Simulation summary

| Formula | Space group | Case | Method | Result |
|---|---|---|---|---|
| trigonal BaCaZn2Sn2 intermetallic | P-3m1, trigonal | - | r²SCAN | lattice constant a 4.635 Å; lattice constant c 9.012 Å |
| CdI2-type HfSe2 | - | ruthenium-on-hafnium substitution, 11.1% Ru | r²SCAN+rVV10 | lattice constant a 3.710 Å; lattice constant c 6.202 Å; mean distance from the doped site to its 6 nearest neighbours 2.572 Å; change in volume per atom -2.292 % |
| tetragonal Sc2Cu2Bi intermetallic | P4/mbm, tetragonal | - | r²SCAN | lattice constant a 6.965 Å; lattice constant c 3.903 Å |
| triclinic SiO2 | P1, triclinic | - | PBEsol | lattice constant a 4.930 Å; lattice constant b 7.101 Å; lattice constant c 7.107 Å |
| tetragonal FeNiGa2 intermetallic | P4/mmm, tetragonal | ruthenium-on-iron substitution, 1 in 8 | r²SCAN | lattice constant a 4.192 Å; lattice constant c 2.820 Å; mean distance from the doped site to its 8 nearest neighbours 2.541 Å; change in volume per atom 5.761 % |
| orthorhombic Mg4SSe3 | Pmn2_1, orthorhombic | phosphorus-on-sulfur substitution, 1 in 4 | r²SCAN | lattice constant a 8.413 Å; lattice constant b 7.255 Å; lattice constant c 6.691 Å; mean distance from the doped site to its 4 nearest neighbours 2.540 Å; change in volume per atom 0.670 % |
| tetragonal barium manganese nickel phosphide BaMnNiP2 | I-4m2, tetragonal | - | r²SCAN | lattice constant a 3.771 Å; lattice constant c 12.71 Å |
| rhombohedral yttrium scandium indium nitride YSc5InN7 | R3m, rhombohedral | - | r²SCAN | lattice constant a 3.247 Å; lattice constant c 55.27 Å |